Formula	Space group	Functional	Result
tetragonal Hf2TaC3	I4/mmm	DFT (PBE)	ΔE_f -0.9 eV/atom
orthorhombic Cs4HFI2	Cmmm	BLYP	V/N 44 Å³/atom